## 4H-ZnS [P63mc], started as P63mc (form 2)
RPBE results
remark: doubtful: it includes the strain energy of another functional's geometry
ΔHf: -0.8 eV atom⁻¹
experiment: ZnS (β, F-43m): formation enthalpy -203 kJ/mol